DFT results

With DFT-r2SCAN, we obtain for the Mg-In-Bi compound MgIn<sub>9</sub>Bi<sub>2</sub> in P4/mmm a heat of formation of 0.0 eV/atom. With DFT-r2SCAN, we obtain for YNiSn in P-62m a NN Ni–Sn separation of 2.70 angstrom and a NN Y–Ni separation of 2.95 angstrom. With DFT-r2SCAN, we obtain for cerium rhodium germanide (CeRhGe) in Pnma a density of electronic states at ε<sub>F</sub> of 1.29 per eV per atom. With r²SCAN+rVV10 shifted to the HSE06 gap, we obtain for Rb4AsCl in I41/amd a RI at 589 nm (polarization ⊥ c) of 2.46 and a refractive index n<sub>c</sub> at 589 nm of 2.05.